Simulation summary

Crystal, Symmetry, System, Functional, Remark, Result
LaTi2Zn4, "I4/mmm, No. 139", -, HISS, -, calculated band gap 0.00 eV
Ga4SiO8, "C2/m, No. 12", +1.5% biaxial strain in the (001) plane, PBEsol, -, calculated band gap 2.40 eV
Zr4RhCu, "Cmmm, No. 65", on the lattice of Ti4RhCu, OFR2, -, D(E) averaged from about 0.2 eV below to about 0.2 eV above EF 0.424 states/eV per atom
Hf2MoVN2, "Pm, No. 6", -, r2SCAN, -, ΔEf -1.00 eV atom⁻¹
SrZn4, "I4/mmm, No. 139", -, HSE06, -, D(E) averaged from about 0.2 eV below to about 0.2 eV above EF 0.318 states/eV per atom
spinel CdAl2O4, -, +4.5% shear strain between [110] and [001], MACE-MPA-0 (machine-learned potential), -, E_strain 7.267 meV per atom; shear component of the stress tensor 4.795 GPa
Ga4SnSb2Se, "I-42m, No. 121", -, r2SCAN, -, ΔEf -0.25 eV atom⁻¹
CaGd2InS, "P4/mmm, No. 123", -, PBEsol+SOC, not the ground state, total magnetic moment per atom 2.82 μB/atom